Simulation summary

[r²SCAN+rVV10] a single Ag adatom on Ru(0001) (remark: the program warned about an electronic state): nearest-neighbour distance to Ru at the saddle point for the most facile hop = 2.66 Å, vertical distance above the clean surface's outermost atom at the saddle of the minimum-barrier hop = 2.25 Å, Bader charge at the transition state of the lowest-barrier hop = 0.05 e, adatom spin moment magnitude (Hirshfeld) at the lowest-barrier hopping saddle point = 0.00 μB